Within HSE06, Cs₄TeSeO₈ [Cmmm] (remark: doubtful: it includes the strain energy of another functional's geometry) is found to have an energy of mixing ΔE_mix (reference states: Cs₂TeO₄ and Cs₂SeO₄, both in space group I4/mmm) of -0.185 meV atom⁻¹.